crystal  symmetry  method  magnetic moment per atom [μ_B/atom]
CuCo5  Cmmm  PBEsol+SOC  1.4